{"compound": "Be2Pb2AsP3", "space_group": "C2", "method": "BSE on r2SCAN", "Be K-edge linear dichroism [Mb]": 1.61, "BSE core-exciton binding energy of the first Be K-edge peak [eV]": -0.9}
{"compound": "Be2Si2AsP3", "space_group": "C2", "method": "BSE on r2SCAN", "Be K-edge linear dichroism [Mb]": 1.15, "BSE core-exciton binding energy of the first Be K-edge peak [eV]": -2.2}